DFT results

We ran DFT-HSE06 on interstitial H near the interface of amorphous ZrO2 on amorphous Al2O3 (4.2 Å into the amorphous ZrO2 from interface 2, bonded to 1 O at charge +1, bonded to 2 Zr at charge -2) (remark: one site in one model; a metastable level; the H stays a proton, with its electrons on the stack's own atoms; this method missed its lab check) and found that its 0/-1 CTL referenced to the VBM of amorphous ZrO2 is 2.55 eV, its CTL (0/-1) depth below the a-ZrO2 CBM is 2.51 eV, its 0/-1 CTL referenced to the VBM of amorphous Al2O3 is 2.17 eV and its CTL (0/-1) depth below the a-Al2O3 CBM is 3.27 eV.